AgHg(BF4)F2 (P1)
functional: r2SCAN+rVV10
computed E_gap: 2.3 eV

La2Sc2Ge2O (I4/mmm)
functional: r2SCAN meta-GGA
imaginary part of the interband dielectric function at 3 eV: 11
imaginary part of the interband dielectric function at 5 eV: 7.7

YSc2 (Cm)
functional: r2SCAN meta-GGA
electronic DOS at the Fermi energy: 0.88 per eV per atom

CuAg9 (Cmmm)
functional: r2SCAN meta-GGA
mean Bader charge on copper atoms: 0.13 e
mean Bader charge on silver atoms: -0.01 e

monoclinic Rh₂Ca₂Sr₃ (C2/m)
functional: r2SCAN meta-GGA
imaginary part of the interband dielectric function at 3 eV: 6.9
imaginary part of the interband dielectric function at 5 eV: 2.7

monoclinic CePbSr₄O₈ (P2/m)
functional: r2SCAN shifted to the HSE06 gap
long-wavelength index of refraction: 2.00
ε_∞: 4.00
refractive index n (λ = 589 nm): 2.07
long-wavelength birefringence: 0.050
refractive-index anisotropy at 589 nm: 0.057
Abbe value: 19

tetragonal Au₂CuMg (P4/mmm)
functional: r2SCAN meta-GGA
real dielectric function ε_1(633 nm): -11
ε_2 at 633 nm: 7.6

orthorhombic Ga₂Rh₅Si (Pbam)
functional: r2SCAN meta-GGA
unscreened free-carrier plasma energy ħω_p: 2.80 eV
minimum unscreened plasma energy over polarizations: 2.21 eV
lowest plasmon energy ħω_pl: 20.24 eV
solar energy absorption of an opaque layer: 39 %
daylight transmission at 10 nm thickness: 16 %
hyperbolic bandwidth: 0.00 eV

orthorhombic TaScLa₂O₇ (Imma)
functional: r2SCAN shifted to the HSE06 gap
long-wavelength index of refraction: 2.05
ε_∞: 4.20
refractive index n (λ = 589 nm): 2.09
long-wavelength birefringence: 0.041
refractive-index anisotropy at 589 nm: 0.045
Abbe value: 37

rhombohedral VTl₃K₃Br₈ (R3̄m)
functional: r2SCAN+U+rVV10
formation energy: -1.4 eV atom⁻¹

rhombohedral Zn₃Rh₃Sb (R3̄m)
functional: r2SCAN meta-GGA
unscreened free-carrier plasma energy ħω_p: 3.73 eV
minimum unscreened plasma energy over polarizations: 3.65 eV
lowest plasmon energy ħω_pl: 13.92 eV
localised surface plasmon Q factor (−ε_1/ε_2) for 633 nm light: 0.43
solar energy absorption of an opaque layer: 40 %
daylight transmission at 10 nm thickness: 25 %

monoclinic Zn₃Ti₄Y₂N₃ (C2/c)
functional: r2SCAN meta-GGA
formation energy: -1.2 eV atom⁻¹

SrPd2Zn9 (I41/amd)
functional: r2SCAN meta-GGA
formation energy: -0.4 eV atom⁻¹

rhombohedral GaPd₂Ca (R3̄m)
functional: r2SCAN meta-GGA
C_abs/V of a small sphere in water (400–700 nm): 30 μm²/μm³
C_abs/V of a small sphere in water (700–1350 nm): 8.6 μm²/μm³

monoclinic Pt₃YBa₄O₁₂ (C2/m)
functional: r2SCAN meta-GGA
computed E_gap: 0.0 eV

orthorhombic Cm₂WN₄ (Fddd)
functional: r2SCAN meta-GGA
absolute local spin moment on curium including SOC: 6.20 μB

monoclinic C₁₈H₁₀N₂O₂S₂ (Cc)
functional: r2SCAN+rVV10 shifted to the HSE06 gap
long-wavelength index of refraction: 2.09
ε_∞: 4.35
refractive index n (λ = 589 nm): 2.46
long-wavelength birefringence: 0.625
refractive-index anisotropy at 589 nm: 1.230
absorption threshold for vertical transitions at α = 1 μm⁻¹: 2.36 eV

cubic CoMg₂O₄ (Fd3̄m)
functional: r2SCAN+U
maximum spin moment within an atomic sphere: 3.06 μB

hexagonal Ir₂Cs₃H₉ (P6₃/mmc)
functional: r2SCAN meta-GGA
⟨V_Bader⟩(Cs): 39.3 Å3
⟨V_Bader⟩(Ir): 21.4 Å3
⟨V_Bader⟩(H): 9.7 Å3

tetragonal GaTh₂ (I4/mcm)
functional: r2SCAN meta-GGA
N(E_F) with SOC: 0.87 per eV per atom

monoclinic BiSr₆Sb₂P (P2₁/c)
functional: r2SCAN+rVV10
effective mass of holes at 2° to the c-axis: 1.2 m0
m*_h,b: 3.0 m0
effective mass of holes at 2° to the bc-plane normal: 4.1 m0

tetragonal BiPd₆Sb (P4/mmm)
functional: r2SCAN meta-GGA
Sb NQCC (absolute value): 20.7 MHz
maximum antimony nuclear quadrupole resonance (NQR) frequency: 6.21 MHz

Mn3F8·12H2O (P-1)
functional: r2SCAN+U+rVV10
shear modulus of elasticity: 10.8 GPa
Young modulus: 28.9 GPa
Poisson's ratio: 0.34
ρ: 2.16 g/cm³
B: 27.3 GPa
elastic anisotropy (universal index): 1.1

monoclinic C₁₁H₁₄N₂O (C2/c)
functional: r2SCAN+rVV10
m*_h,∥c: 4.7 m0

orthorhombic Pu₂MgCuO₈ (Cmmm)
functional: r2SCAN+U
energy above the convex hull: 121 meV atom⁻¹
ρ: 8.03 g/cm³

SrCu2Al5 (Immm)
functional: r2SCAN meta-GGA
minimum Cu–Al interatomic distance: 2.37 Å
minimum Sr–Cu interatomic distance: 3.23 Å

monoclinic PbFe₃P₄O₁₄ (P2₁/c)
functional: r2SCAN+U
electron effective mass along a: 5.3 m0

cubic AgCu₂Hf (Fm3̄m)
functional: r2SCAN meta-GGA
electronic DOS at the Fermi energy: 0.55 per eV per atom

orthorhombic rhodium vanadate (Cmmm)
functional: r2SCAN meta-GGA
imaginary part of the interband dielectric function at 3 eV: 6.1
imaginary part of the interband dielectric function at 5 eV: 5.9

orthorhombic AlCoCu₂Sr₂O₇ (Ima2)
functional: r2SCAN+U
O 2p electron count per atom (filled states): 5.2
band center ε_2p − E_VBM of occupied O states: -2.77 eV

cubic AlIrLa₄ (F4̄3m)
functional: r2SCAN meta-GGA
mean Bader charge on lanthanum atoms: 0.83 e
mean Bader charge on iridium atoms: -2.16 e
mean Bader charge on aluminum atoms: -1.12 e

orthorhombic PuCoBaS₃ (Cmcm)
functional: r2SCAN meta-GGA
size of the spin moment per cobalt atom with spin-orbit interaction included: 1.85 μB
size of the spin moment per plutonium atom with spin-orbit interaction included: 4.52 μB
total spin magnetic moment with spin-orbit coupling: 2.86 μB per formula unit